First-principles data

## the aqueous cleavage of the Si-P bond of Si(OH)3-PH2 (a cluster model of phosphorus-doped silicon) by water, 3 further explicit waters, in pure water, associative path
PBE0-D3(BJ)/SMD//B3LYP-D4 results
remark: this method missed its lab check
ΔG(separated reactants → reactant complex) at 25 °C: 6.4 kJ mol⁻¹
first transition-state free energy referenced to the reactants at infinite separation (silicon–oxygen bond formation, 25 °C): 60.0 kJ mol⁻¹
relative Gibbs energy of intermediate 1 (adduct, 25 °C, separated reactants = 0): 53.6 kJ mol⁻¹
Gibbs free energy of TS2 (Si–P bond cleavage with H transfer) relative to the separated reactants at 25 °C: 83.0 kJ mol⁻¹
Gibbs energy of the 2nd intermediate with respect to the infinitely separated reactants at 25 °C (bond ruptured, new group attached to the centre): 51.3 kJ mol⁻¹
free energy of the H-transfer transition state TS3 relative to the isolated reactants at 25 °C: 61.6 kJ mol⁻¹